Computed values

GeTiSe3 (R-3), at 4.5 GPa; r2SCAN+D3(BJ); net magnetization: 0.07 Bohr magnetons per atom
Ni2UGe2 (I4/mmm); r2SCAN+SOC; net magnetization: 0.06 Bohr magnetons per atom
MnLi2GeSe4 (I-42m), 120° spiral spin structure; PBEsol; net magnetization: 0.00 Bohr magnetons per atom
MnCsO2 (Fd-3m); PBEsol; net magnetization: 1.00 Bohr magnetons per atom
MnGeSe4 (P2/m), AFM stacking of FM (001) layers; v2-sregTM; net magnetization: 0.00 Bohr magnetons per atom
Ni2SrBa3P2O12 (P-4m2); HSE06; net magnetization: 0.30 Bohr magnetons per atom
MnPd (P4/mmm); rMS-RPBEl; net magnetization: 0.00 Bohr magnetons per atom
Ni3CoPd2Ru2Mn4 (I4mm); PBEsol; net magnetization: 1.37 Bohr magnetons per atom
TiAlO3 (R-3), +1.5% biaxial strain in the (0001) plane; mBEEF; net magnetization: 0.20 Bohr magnetons per atom
C16H28CuN2O2 (C2/c), -2.25% equibiaxial strain in (100), other strain components zero; Hartree-Fock; net magnetization: 0.02 Bohr magnetons per atom
Fe4CoNi15 (P4/mmm), at 12 GPa; r2SCAN+rVV10; net magnetization: 1.24 Bohr magnetons per atom
Pd6FeHf (P4/mmm), -2.4% equibiaxial strain in (001), other strain components zero; PBEsol; net magnetization: 0.54 Bohr magnetons per atom
Ni3Pd2Fe2 (C2/m); PBEsol; net magnetization: 1.17 Bohr magnetons per atom
Sc2MnAgC (P4/mmm), +1.5% shear strain between [001] and [110]; r2SCAN; net magnetization: 0.00 Bohr magnetons per atom
IrSrBa2O6 (Fm-3m); PBEsol (remark: doubtful: a missing or small moment may come from starting with too little spin, or none); net magnetization: 0.00 Bohr magnetons per atom
V2Fe3Ni4 (C2/m); vdW-DF-cx (remark: doubtful); net magnetization: 0.63 Bohr magnetons per atom
Fe2Mn (Fmmm), +1.6% equibiaxial strain in (001), other strain components zero; r2SCAN; net magnetization: 1.82 Bohr magnetons per atom
TiCo2P2 (I4/mmm), on the lattice of ZrCo2P2; PBEsol; net magnetization: 0.21 Bohr magnetons per atom
CrGaB2O6 (R-3), spins 120° spiral; PBEsol; net magnetization: 0.00 Bohr magnetons per atom
Ni5Cu3Ru (I-4m2); r2SCAN; net magnetization: 0.65 Bohr magnetons per atom
PbCrF6 (Fm-3m); SCAN; net magnetization: 0.25 Bohr magnetons per atom
NiCu3Pd4Mn (Fmm2), under an applied pressure of 4 GPa; r2SCAN; net magnetization: 0.60 Bohr magnetons per atom
GdAgOS (P4/nmm); r2SCAN; net magnetization: 1.75 Bohr magnetons per atom
NbGdO4 (C2/c), +3% equibiaxial strain in (001); PBEsol+U+SOC; net magnetization: 1.16 Bohr magnetons per atom